Simulation summary

Cs2HgClBr3 in Immm, +1% biaxial strain in the (100) plane, other dimensions held
functional: HSE06
calculated smallest direct gap: 3.108 eV

Cu3TaS3Te in R3m
functional: DD-RSH-CAM
calculated smallest direct gap: 3.601 eV

Ga5AlP3As3 in P3m1
functional: HSE06
calculated smallest direct gap: 1.778 eV

KHg2AlS4 in I222, at 0.5 GPa
functional: LDA
calculated smallest direct gap: 1.487 eV

BaTiF6 in R-3m, +1.2% uniaxial strain along [11-20]
functional: evGW@r²SCAN
calculated smallest direct gap: 10.97 eV

BSi2P in I-42d, at 6 GPa
functional: HSE06
calculated smallest direct gap: 0.846 eV

Cd2Pb3S3Se2 in Imm2
functional: HSE06
calculated smallest direct gap: 1.617 eV
hole mass (harmonic mean over directions): 1.616 m_e

SrAg2PbCl6 in R-3, at 1.5 GPa
functional: GW (G0W0@PBE)
calculated smallest direct gap: 5.029 eV

Li2BaSrAs2 in P-3m1
functional: rSCAN
calculated smallest direct gap: 1.389 eV

NaLi3TiS4 in P-43m
functional: GW (G0W0@HSE06)
calculated smallest direct gap: 5.433 eV

Al3B2P3As2 in R3m, +1.5% biaxial strain in the (0001) plane, other dimensions held
functional: OFR2
calculated smallest direct gap: 0.571 eV

hafnon (hafnium orthosilicate)
functional: B1WC
calculated smallest direct gap: 7.311 eV